DFT results

We ran HSE06 on CsLiMgTe2 (C2/m) and found that its mean atomic volume is 35 A^3/atom.